- amorphous SiO2 with 4.1 OH/nm², band of the antisymmetric C-H stretch of CH3 bonded to O (6 modes per cell) at the reacting site after the step O-H* + Si(nPr)(OMe)3 → O-Si(OMe)3* + C3H8, 1.5 nm² cell: r²SCAN+rVV10 (remark: not checked against measurements; one small patch, and a learned potential made the glass; the product may have lower forms) surface-normal component of the infrared intensity per cell 31 km/mol